Calculated properties

According to r2SCAN, RbAuS [P-6m2, hexagonal] has a formation energy of -0.73 eV per atom.